Computed values

With rev-vdW-DF2, we obtain for *BH2F → *BH2 + *F over Mo(110) a transition-state B–F bond length for the bond being broken of 1.97 Å, a TS imaginary mode frequency with a frozen slab (absolute value) of 358 cm⁻¹, a total net Bader charge of the adsorbed species in the TS geometry of -1.03 e and a change in forward activation energy on including zero-point energy of -0.05 eV.